Computed values

1. LiCa₂Pd₂ (Immm), compare: mixture: PBE bandgap (GGA-PBE) 0.00 eV
2. BaHF (P4/nmm), compare: mixture: PBE bandgap (GGA-PBE) 3.30 eV
3. CsCl-type LuAu, compare: structure: PBE bandgap (GGA-PBE) 0.00 eV; vs experiment: band gap = 0 eV (CsCl type, a metal, no gap)
4. Ca2MgCd (P4/mmm), compare: mixture: PBE bandgap (GGA-PBE) 0.00 eV
5. NaCaScF₆ (P3), compare: mixture: PBE bandgap (GGA-PBE) 6.19 eV